Simulation summary

crystal & system & theory & remark & result \\
\hline
beta-carborundum & S-for-C substitution, charge +2, no free-carrier scattering, 1e20 defects/cm³ & PBEsol (partly with r²SCAN force constants) + T-matrix and Boltzmann transport & the same calculation in r2SCAN missed its lab check on dopants that give free carriers; the defect's scattering is probably a little low; may not be converged in the phonon mesh & lattice thermal conductivity suppression (1 − κ$_{L}$/κ$_{L}$,0) at room temperature 39 %; extra thermal resistivity at room temperature 1.3 m K/kW \\
diffusion of the Al vacancy along the coincidence interface of Al-terminated θ-CuAl2(001) with TiN(001) & matched at 1:4 surface cells, rotated by 0°, TiN strained by 0.3% and 0.3% & r²SCAN & this method missed its lab check; an idealized interface & activation energy for migration along [010] 0.54 eV; activation energy for migration along [$\bar{1}$00] 0.54 eV; minimum migration barrier over directions, relative to the bulk value -0.02 eV; migration barrier in the easiest direction minus the bulk's, plus the segregation energy -0.41 eV \\